Calculated properties

Task: estimate the B3LYP-D4/C-PCM result for the second transition state in the aqueous cleavage of the Si-O bond of Si(CH3)(OH)2-OSiH3 (a cluster model of a low-k organosilicate) by water (helped by H2PO4⁻) (3 further explicit waters, etchant at 1 mol/L, associative path; at this point: Si-O breaks and H transfer).
Answer: internuclear distance of the scissile Si–O bond to the leaving group 1.922 Å and imaginary frequency (absolute value) 611 cm⁻¹

Q: What does a collision-limit estimate on CCSD(T)//PBE0-D3(BJ) give for the gas-phase reaction SiMe3(tBu) → SiMe3 + tBu (remark: not checked against measurements)?
A: The log10 of an upper bound on the high-pressure rate constant in s⁻¹ at 200 °C is -17.9, the log10 of an upper bound on the high-pressure rate constant in s⁻¹ at 300 °C is -11.2 and the log10 of an upper bound on the high-pressure rate constant in s⁻¹ at 400 °C is -6.5.

Task: estimate the harmonic transition-state theory on optB88-vdW//rev-vdW-DF2 result for CH3N(CH)CH2* + O* → CH3N(CH)CH* + OH* on Mo(110) (remark: the same calculation in rev-vdW-DF2 missed its lab check on barriers).
Answer: log10 k_fwd (s⁻¹ per site, unit coverages) at 200 °C -1.9, log10 k_fwd (s⁻¹ per site, unit coverages) at 300 °C 0.7, log10 k_fwd (s⁻¹ per site, unit coverages) at 400 °C 2.5 and log10 of the site-normalized backward rate constant in s⁻¹ at unit coverages, 300 °C 7.4

Q: What does transition-state theory on HSE06-D3(BJ)//r2SCAN+rVV10 give for SiHCl3 adsorbed on (2×1)-reconstructed Si0.5Ge0.5(100) with each dimer atom capped by one H (1.22 nm² cell) (remark: not checked against measurements; one random arrangement of the alloy)?
A: The log10(k_des/s⁻¹) for molecular desorption at 150 °C is 11.4, the log10(k_des/s⁻¹) for molecular desorption at 250 °C is 12.3 and the log10(k_des/s⁻¹) for molecular desorption at 350 °C is 12.8.

Task: estimate the r2SCAN result for an O atom (bonded to 2 Ga and 1 Zn; to 1 In and 2 Ga without the defect; 3.38 Å from the defect) at an O vacancy (charge 0; the missing O was bonded to 1 In and 2 Zn; nearest metals In at 2.0 Å, Zn at 2.2 Å, Zn at 2.6 Å, Ga at 3.1 Å and Ga at 3.3 Å) in amorphous InGaZnO4 with a low mass density of 4.75 g cm⁻³ (remark: not checked against measurements; a learned potential made the glass; includes a lasting rearrangement of the glass; with the core hole its sign may differ).
Answer: O 1s binding energy shift in the initial-state approximation, relative to the O mean in the pristine film 0.12 eV and initial-state O 1s core-level binding energy shift relative to the same atom in the defect-free structure 0.48 eV

Q: What does r2SCAN+rVV10 give for (cyclopentadienyl)tris(dimethylamido)hafnium adsorbed on a full inhibitor layer of butanethiol (bound by BuSH → C4H9* + S* + ½ H2; 2.7 per nm²), less one molecule per cell, on bare W(110) slab (1.48 nm² cell) (remark: not checked against measurements)?
A: The energy change on adsorption of the intact molecule (negative if bound) is -1.31 eV.

Task: estimate the HISS result for N on Al's site in wurtzite AlN (P63mc) (net spin 0 μB at charge 0 and 1 μB at charge -1, in a metastable form at charge 0).
Answer: ΔQ (0/-1) 1.96 amu^½ Å and maximum atomic displacement between charge states 0 and -1 0.24 Å

Task: estimate the r2SCAN result for Gd,F-codoped polar orthorhombic HfO2 (Pca2₁) with Gd on 6.25% of cation sites and F on 3.12% of anion sites (stress-free, one quasi-random Hf30Gd2O62F2 cell, single domain, axis 1 the long one and 3 along the polarization as counted from fluorite) (remark: not checked against measurements).
Answer: piezoelectric tensor element e33 -1.25 C/m2, piezoelectric tensor element e31 -1.80 C/m2, piezoelectric tensor element e32 -1.38 C/m2, piezoelectric tensor element e15 -0.29 C/m2 and piezoelectric tensor element e24 0.64 C/m2